tetragonal As4HgSn2Zn (I-4) by r2SCAN (remark: without LO-TO splitting) → highest-frequency Γ mode without LO–TO splitting 232 cm⁻¹
Bi4Se3 (R-3m) by r2SCAN+D3(BJ) (remark: without LO-TO splitting) → highest-frequency Γ mode without LO–TO splitting 170 cm⁻¹
HfPdAgCd (F-43m) by PET-OMat-S (machine-learned potential) (remark: without LO-TO splitting) → highest-frequency Γ mode without LO–TO splitting 144 cm⁻¹
MnRh2 (C2/m) by r2SCAN (remark: not the ground state; without LO-TO splitting) → highest-frequency Γ mode without LO–TO splitting 233 cm⁻¹
FeB-type TiSi (Pnma) by vdW-DF2 (remark: without LO-TO splitting) → highest-frequency Γ mode without LO–TO splitting 416 cm⁻¹
tetragonal Al2As2InP (I-4m2), -1% uniaxial deformation along [110] by PBEsol (remark: without LO-TO splitting) → highest-frequency Γ mode without LO–TO splitting 399 cm⁻¹
orthorhombic AsF3 (arsenic trifluoride) (Pna21), under 1.5 GPa by r2SCAN+D3(BJ) (remark: without LO-TO splitting) → highest-frequency Γ mode without LO–TO splitting 706 cm⁻¹
trigonal CdF6SrZn (P312), under biaxial strain of +1% in the (0001) plane by r2SCAN (remark: without LO-TO splitting) → highest-frequency Γ mode without LO–TO splitting 427 cm⁻¹